DFT results

## reaction NiCp2* → Ni(Cp)* + (Cp)* on Ni(111)
RPBE//rev-vdW-DF2 results
remark: the path may rise further; only an estimate, as no saddle converged
activation barrier from the adsorbed reactant: 0.67 eV
energy of the transition state relative to the gas-phase reactant: 0.72 eV

## the reaction CH3CH(CH2)CH3* → CH3C(CH2)CH3* + H* on Al-terminated θ-CuAl2(001) precovered with 2.7 (Cp) per nm², 1.83 nm² cell
RPBE//rev-vdW-DF2 results
remark: the layer rearranges into a higher form than its reference, and a lower one may exist
activation barrier from the adsorbed reactant: 1.42 eV
reverse activation barrier from the separately adsorbed products: 1.65 eV

## the reaction Co(EtCp)2* → Co(EtCp)* + (EtCp)* on Si-terminated CoSi2(111) precovered with 8.1 H per nm², 1.49 nm² cell
rev-vdW-DF2 results
remark: this method missed its lab check on clean surfaces' barriers; the layer has a lower arrangement that the search missed; the saddle is mainly another motion than the bond's breaking
activation barrier from the adsorbed reactant: 1.57 eV

## the reaction CoH(PF3)3* → Co(PF3)3* + H* on Co(0001)
rev-vdW-DF2 results
remark: this method missed its lab check
activation barrier from the adsorbed reactant: 0.22 eV